First-principles data

r²SCAN on HSE06 geometries gives the V_O–N_O complex in monoclinic HfO2 in #14 (charge 0, spin 1/2, on the O site with 4 Hf at a mean 2.20 Å and the O site with 3 Hf at a mean 2.08 Å, about C1 symmetry, nucleus: Hf with 5 O at 2.05 to 2.25 Å and 1 N at 2.08 Å, 3.44 Å from the atom with the most spin) (remark: hardly checked against measurements for such a metal; the orbital term is left out, and may be large; the isotropic part lacks core polarization) an A_iso(¹⁷⁷Hf) of 38.1 MHz and a dipolar ¹⁷⁷Hf hyperfine coupling constant T (A∥ = a_iso + 2T) of 6.91 MHz.